First-principles data

Q: What does rev-vdW-DF2 give for HfZrCN (space group P2/m, no. 10) (-0.5% uniaxial strain along [001])?
A: The density of states within about 0.2 eV of the Fermi level is 0.252 states/eV per atom, the energy relative to the unstrained cell is 0.434 meV/atom and the uniaxial stress, positive in tension is -2.205 GPa.

Q: What does rev-vdW-DF2 give for Re2STe3 (space group P3m1, no. 156)?
A: The density of states within about 0.2 eV of the Fermi level is 1.016 states/eV per atom.